Calculated properties

* I⁻ formation from gaseous CrI3 by electron-induced ion-pair dissociation, leaving a rearranged CrI2⁺ fragment: B2GP-PLYP-D3(BJ)//ωB97X-D3(BJ) (remark: not checked against measurements; spin-contaminated) thermochemical threshold energy at 0 K 7.78 eV
* initially bare Si(100), with buckled dimers (p(2×2)), then modified (added HCl: 3.4 per nm²), recoil ejection of Cl from the surface, kick along the outward normal to the Cl atom, which has 1 Cl-Si bond to the surface and is outermost, 1.18 nm² cell at 0 K, one trajectory after a recoil of 5.032 eV: r2SCAN molecular dynamics force pulling the Cl back (at 10.18 fs) 2.63 eV/Å, force pulling the Cl back (at 22.54 fs) 2.33 eV/Å, force pulling the Cl back (at 37.94 fs) 1.82 eV/Å, force pulling the Cl back (at 55.54 fs) 1.06 eV/Å, force pulling the Cl back (at 79.74 fs) 0.42 eV/Å, force pulling the Cl back (at 108.34 fs) 0.21 eV/Å
* amorphous HfO2 with 6.7 OH/nm², reaction [C4H9S]* + Hf(NEtMe)4 → NEtMe* + [C4H9S]Hf(NEtMe)3 (Hf(NEtMe)4 = tetrakis(ethylmethylamido)hafnium) at a full inhibitor layer of butanethiol (bound by BuSH + OH* → C4H9S* + H2O; 3.3 per nm²), lateral cell area: 1.19 nm²: HSE06-D3(BJ)//r2SCAN+rVV10 (remark: not checked against measurements; from a constrained structure, not a true saddle; one patch of a glass that a learned potential made) transition-state energy (relative to the separated reactants) 0.26 eV, activation barrier (from the adsorbed state) 1.16 eV
* the gas-phase dissociative electron attachment e⁻ + SnH(NMe2)2 → SnH(NMe2) + NMe2⁻: ωB97M-V//ωB97X-D3(BJ) (remark: not checked against measurements) thermochemical threshold energy at 0 K 0.50 eV
* rearranged model of F-containing a-SiO2 with O replaced at an areal density of 1.4 nm⁻² by 2 F per O, reaction O(surface) + 2 HF(g) → 2 F(surface) + H2O(g), lateral cell area of 1.45 nm²: r2SCAN+rVV10 (remark: not checked against measurements; one patch of a glass that a learned potential made) mean reaction energy (from zero up to this coverage) -1.25 eV, mean reaction energy (from 0.7 per nm² up to this coverage) -1.14 eV
* the gas-phase ligand exchange Pt(CH3)2(CO)2 + AlCl3 → Pt(CH3)Cl(CO)2 + Al(CH3)Cl2: ωB97X-D3(BJ) reaction entropy at 298 K and 1 bar 16.6 J/(mol K), zero-point contribution to the reaction enthalpy -2.6 kJ/mol
* CH3C adlayer on Si-terminated Mo5Si3(110), simulation cell of 1.01 nm² in the surface plane: rev-vdW-DF2 (remark: not checked against measurements) mean formation energy per adsorbate (9.9 per nm², against CH4(g) and H2(g)) 2.18 eV
* gas-phase dissociation LaCl2(NHMe) → LaCl(NHMe) + Cl: CCSD(T)//ωB97X-D3(BJ) (remark: not checked against measurements) bond dissociation energy at 0 K 5.35 eV
* NiSi2 (Fm-3m), freestanding (111) thin film (t = 1.86 nm), 18-atomic-layer slab, Si-terminated on both sides, unrelaxed spacing of 0.78 Å to the subsurface Ni layer: RPBE on rescaled r2SCAN geometries (remark: not checked against measurements) excess energy over the bulk crystal (0 K) 0.082 eV/atom, excess energy per nominal surface area (0 K) 0.91 J/m²
* surface decomposition of CH3OH* to CH2OH* + H* on the Si termination of tetragonal-phase WSi2(112): harmonic transition-state theory on RPBE//rev-vdW-DF2 log10 of the forward rate constant in s⁻¹ (200 °C) -2.0, log10 of the forward rate constant in s⁻¹ (300 °C) 0.6, log10 of the forward rate constant in s⁻¹ (400 °C) 2.4, log10 of the backward rate constant in s⁻¹ (300 °C, per site at unit coverages) -4.5, log10 of the reaction probability per collision from the gas (300 °C) -14.3
* [Zn(C2H7NO)(OH)(H2O)]⁺ in aqueous solution, distorted tetrahedral, singlet, ligand bound by 1 alcohol OH and 1 amine N, protonated at coordinated alcohol O; ligand, in any protonation state: ethanolamine: ωB97M-V/SMD//B3LYP-D4 with no outer waters Wiberg bond order from Zn to the ligand's amine N 0.20, Wiberg bond order from Zn to the ligand's alcohol OH 0.10, Wiberg bond order from Zn to hydroxide 0.29, Wiberg bond order from Zn to water 0.12
* the reaction PF* → F* + P* on Ru(0001): harmonic transition-state theory on rev-vdW-DF2 (remark: this method missed its lab check on barriers) log10 of the forward rate constant in s⁻¹ (200 °C) 4.0, log10 of the forward rate constant in s⁻¹ (300 °C) 5.6, log10 of the forward rate constant in s⁻¹ (400 °C) 6.7, log10 of the backward rate constant in s⁻¹ (300 °C, per site at unit coverages) 5.7
* B2H6 adsorbed on hydroxylated α-Al2O3(0001), with 15.3 bridging OH per nm², coverage 0.73 per nm², intact: r2SCAN+rVV10 net Bader charge on the adsorbate -0.02 e, vacuum level shift on adsorption 0.14 eV
* NH2/NH-terminated β-Si3N4(0001) with 6.0 NH2 nm⁻² and 6.0 NH nm⁻², surface N atom (bonded to 2 Si, and to Hf of the adsorbate; 1.5 Å below the adsorbate-free surface's top heavy atom) beside the adsorbed product of the step N-H* + N-HfCl3* → (N)2HfCl2* + HCl (earlier: HfCl4 binds at N-H and loses Cl as HCl), at a coverage of 0.67/nm²: HSE06 ΔSCF on r2SCAN+rVV10 geometries (remark: its lab check passed, but had no case like this; the product may have lower forms) core-level N 1s binding energy (from the vacuum level of the adsorbate-free surface, calibrated to one measured line) 399.89 eV, core-level N 1s binding-energy shift (relative to the substrate's own line) -0.55 eV
* WF6 + SiCl2 → W(SiCl2F)F5 (insertion, gas phase): ωB97X-D3(BJ) activation entropy at 298 K and 1 bar (from separated reactants, singlet path) -147.5 J/(mol K), zero-point contribution to the activation enthalpy (from separated reactants, singlet path) 2.2 kJ/mol
* one Ti atom on a free-standing trigonal-prismatic (1H) NbS2 monolayer missing one S atom from its upper face, initial adsorption site, atom arriving from below: rev-vdW-DF2 (remark: the same calculation in r2SCAN+rVV10 missed its lab check) height above the sheet's mid-plane -2.32 Å
* elementary step *Al(CH3)2 + *RhCl(CO)2 → *Al(CH3)2Cl + *Rh(CO)2 on the Rh(211) surface: rev-vdW-DF2 (remark: this method puts whole depositions too far uphill) reaction energy (each species adsorbed separately) 0.04 eV
* Os2Al3 (I4/mmm), Os_{Al}, Wyckoff position 4e (Al): PBEsol + dilute-defect thermodynamics (remark: not checked against measurements; it's magnetic in only some functionals) effective formation energy at low temperature (stoichiometric crystal) 1.92 eV
* elementary step CCCC* → CCC* + C* on IrAl(110) with mixed Al/Ir termination: r2SCAN+rVV10//rev-vdW-DF2 (remark: not checked against measurements) reaction energy (each species adsorbed separately) 0.93 eV
* transformation of HF plus SiF3(OSiH3) into SiF4 plus SiH3(OH) under aqueous conditions, 1 M in pure H2O, no dissociation, no explicit solvent waters: ωB97M-V/C-PCM//B3LYP-D4 (remark: checked against only a few measurements) Gibbs energy of reaction at 25 °C -7.1 kJ/mol
* third intermediate in the aqueous cleavage of the Si-O bond of SiF2-O in the ring SiF2O(SiH2O)4 (a cluster model of SiO2) by water, 3 further explicit waters, in pure water, associative path; at this point: adduct: ωB97M-V/SMD//B3LYP-D4 Si-O Wiberg bond order (bond to the leaving group) 0.40, intrinsic atomic orbital charge on the central Si 1.98 e, intrinsic atomic orbital charge on the leaving O -0.86 e
* elementary step SiF2I2* → SiFI2* + F* on the Si-terminated (011) surface of MnP-type RhSi (axes b < a < c): rev-vdW-DF2 (remark: not checked against measurements) reaction energy (each species adsorbed separately) -1.37 eV
* NiCl2(10-14) carrying one additional NiCl2 formula unit, reaction Ni* + NH3(g) → Ni(NH3)* at the added Ni atom (originally bonded to 4 Cl), lateral cell area of 1.44 nm²: HSE06-D3(BJ)//r2SCAN+rVV10 (remark: not checked against measurements) reaction energy of the ligand's uptake -1.69 eV
* amorphous In-Ga-Zn oxide (In:Ga:Zn = 1:3:6), O atom (bonded to 1 Ga and 3 Zn; 3.28 Å from the defect) at an O vacancy (charge +2; the missing O was bonded to 1 Ga and 3 Zn; nearest metals Ga at 2.1 Å, Zn at 2.4 Å, Zn at 2.4 Å, Zn at 2.6 Å and Zn at 2.9 Å): LAK on r2SCAN geometries (remark: such values missed their lab check; a learned potential made the glass; includes a lasting rearrangement of the glass) quadrupole coupling C_Q of ¹⁷O -3.96 MHz